According to r2SCAN meta-GGA, AgINi2O6 (space group #146) ((0001)-plane biaxial strain: -1%) (remark: not the ground state) has a largest spin moment on one atom of 1.696 μB, an energy relative to the unstrained cell of 1.963 meV/atom and a mean in-plane stress, positive in tension of -2.759 GPa.
According to DFT (PBEsol), InSb (space group #12) has a formation energy of 0.1 eV per atom. Experiment gives InSb (F-43m) a formation enthalpy of -7.44 kcal/mol (298 K).
According to HSE06 hybrid DFT, GeLaLuN2O2 (space group #156) has a formation energy of -1.8 eV per atom.
According to MACE-MPA-0 (machine-learned potential), Ga3La2Ni4Zn (space group #115) has a lowest optical phonon at the zone centre (negative if imaginary) of 25.10 cm⁻¹.
According to PET-MAD-S 1.6 (machine-learned potential), ordered Sn0.25Ge0.125Si0.625 (space group #1) has a shear modulus (Hill average) of 38.67 GPa, a Young's modulus (Hill average) of 97.87 GPa, a highest zone-centre vibration of the computed cell of 454.4 cm⁻¹, an energy relative to the Amm2 order of 5.805 meV/atom, a Poisson's ratio (Hill average) of 0.265 and a Vickers hardness (empirical estimate) of 5.840 GPa.
At the PET-OMAD-S (machine-learned potential) level, ordered YSc0.5Ga0.5N2 (space group #65) shows a lowest optical phonon at the zone centre (negative if imaginary) of -102.5 cm⁻¹.
At the DFT-LDA level, Ge6MoZr2 (space group #21) shows a volume of 16 Å³ per atom.
According to DFT (PBEsol), AgCa2S4Sc (space group #10) (+1.2% axial strain in the [100] direction) has a calculated smallest direct gap of 0.840 eV.
According to WC, CrFeMn2 (space group #225) (remark: doubtful) has a density of states within about 0.2 eV of the Fermi level of 0.919 states/eV per atom, a mean Fermi velocity of 1.563 10⁵ m/s, a spin polarisation near the Fermi level of 61.07 % and a largest spin moment on one atom of 2.416 μB.
According to DFT-LDA, As2Rb2SSc2 (space group #139) has a density of states within about 0.2 eV of the Fermi level of 0.319 states/eV per atom.
At the r2SCAN meta-GGA level, CdTe (space group P63/mmc) (at 4 GPa) shows a mean Fermi velocity of 2.697 10⁵ m/s.
At the PBEsol+DMFT level, CoCr2Se4 (space group #12) shows a largest lasting moment of a d shell in the paramagnet of 3.090 μB and a largest instantaneous moment of a d shell of 3.355 μB.
According to DFT-LDA, MgPbSnTe3 (space group #156) (-3% axial strain in the [0001] direction) has a volume of 29 Å³ per atom.
At the DFT-LDA level, Se10Sn3Zr2 (space group #12) shows a calculated band gap of 0.0 eV.
According to PET-OMAD-S (machine-learned potential), CsPZn (space group #187) has a volume of 27 Å³ per atom.
According to DFT (PBEsol), C2La3Si2 (space group #139) has a formation energy of -0.3 eV per atom.
According to PET-MAD-S 1.6 (machine-learned potential), AlSc2Se (space group #160) has a lowest optical phonon at the zone centre (negative if imaginary) of 145.9 cm⁻¹.
At the DFT (PBEsol) level, Ir4AgCu (space group Amm2) (-1.2% uniaxial strain along [010]) shows a density of states within about 0.2 eV of the Fermi level of 1.217 states/eV per atom, an energy relative to the unstrained cell of 1.877 meV/atom and a uniaxial stress, positive in tension of -4.249 GPa.
At the r²SCAN+D3(BJ)-ATM level, CdClSbTe2 (space group #12) shows a hole mass (harmonic mean over directions) of 0.618 m_e.
At the HSE06 hybrid DFT level, TlFeF6 (space group R-3) shows a net magnetic moment of 0.6 μB per atom.
According to r²SCAN+D3(BJ), NbGe2 (space group Pnma) has a volume of 17 Å³ per atom.
At the LC-ωPBE level, ordered Ge1.5Si1.5N4 (space group #146) (+3% axial strain in the [0001] direction) shows a calculated smallest direct gap of 10.36 eV.
At the r2SCAN meta-GGA level, ordered Sn0.375Ge0.3125Si0.3125 (space group #156) shows a lattice constant a of 4.191 Å, a lattice constant c of 27.58 Å, a density of 4.812 g/cm³ and a mean distance to the nearest neighbour of 2.527 Å.
According to r2SCAN meta-GGA, AlMnNi6 (space group #123) (in the unit cell of MnNi6In) has a calculated band gap of 0.0 eV.
At the vdW-DF3-opt1 level, Ti3Pd5 (space group P4/mmm) (at 5 GPa) shows a volume of 15 Å³ per atom.
At the MACE-MPA-0 (machine-learned potential) level, ordered HfVSi0.5Ge0.5 (space group #65) shows a formation energy of -0.6 eV per atom.
According to DFT (PBEsol), BaBiCdF (space group #129) has a calculated smallest direct gap of 0.157 eV.
According to HSE06 hybrid DFT, MgCdCo2O4 (space group Cmmm) (remark: doubtful: it includes the strain energy of another functional's geometry) has a formation energy of -1.7 eV per atom.
At the DFT (PBEsol) level, ordered Mg0.4Cd0.2Zn0.4S (space group #119) shows a bulk modulus of 66 GPa.
At the vdW-DF-C09 level, Al2AuIS3 (space group #8) shows a mean electron effective mass of 0.21 electron masses.
At the rSCAN level, wurtzite AlAs (space group #186) (+1% axial strain in the [0001] direction) shows a hole mass (harmonic mean over directions) of 0.320 m_e, an energy relative to the unstrained cell of 1.039 meV/atom and a uniaxial stress, positive in tension of 1.476 GPa.
According to PBEsol+D3, Br4Rb2S (space group #139) (+4.5% [100]/[001] shear strain) (remark: doubtful) has a mean electron effective mass of 0.60 electron masses.